Crystal; Symmetry; Theory; Result
MgCdTe2; P-4m2; r2SCAN+rVV10; "electron occupation of the 4d subshell per cadmium atom 10; occupied Cd 4d band center relative to the valence band maximum -7.98 eV; electron occupation of the 5s subshell per tellurium atom 1.9; occupied Te 5s band center relative to the valence band maximum -10.40 eV; electron occupation of the 5p subshell per tellurium atom 5.2; occupied Te 5p band center relative to the valence band maximum -1.68 eV"
TaW; Imma; r2SCAN meta-GGA; theoretical electronic band gap E_g with SOC included 0.00 eV
Sc2Ir5Sn; Pbam; r2SCAN meta-GGA; "average partial charge on scandium by Bader partitioning 1.63 e; average partial charge on iridium by Bader partitioning -0.77 e; average partial charge on tin by Bader partitioning 0.61 e"
Pt2Sn5; R-3m; r2SCAN meta-GGA; "imaginary part of the interband dielectric function at 0.5 eV 66; imaginary part of the interband dielectric function at 0.75 eV 51; imaginary part of the interband dielectric function at 1 eV 58; imaginary part of the interband dielectric function at 1.25 eV 40; imaginary part of the interband dielectric function at 1.5 eV 31; imaginary part of the interband dielectric function at 2 eV 34"
Tl3Ce3GeS8; R-3m; r2SCAN+rVV10; "absolute local spin moment on Ce including SOC 0.38 μB; total spin moment M_spin with spin–orbit coupling (SOC) 0.95 μB per formula unit"
La6RuRhIn2; R-3; r2SCAN meta-GGA; "La 5d partial density of states at the Fermi level per eV per La atom 0.53; La 4f partial density of states at the Fermi level per eV per La atom 0.062; Ru 4d partial density of states at the Fermi level per eV per Ru atom 0.10; Rh 4d partial density of states at the Fermi level per eV per Rh atom 0.076; In 5s partial density of states at the Fermi level per eV per In atom 0.010; In 5p partial density of states at the Fermi level per eV per In atom 0.50"
CoRh2Ir9; P4/mmm; r2SCAN meta-GGA; formation enthalpy 0.0 eV per atom
Mg3(TeO3)2Br2; C2/m; r2SCAN+rVV10; "electron occupation of the 2p subshell per oxygen atom 5.2; occupied O 2p band center relative to the valence band maximum -2.50 eV"